Computed values

When Al₂Ga₄As₅P (Cm) is calculated with r2SCAN meta-GGA, the formation energy is -0.51 eV/atom.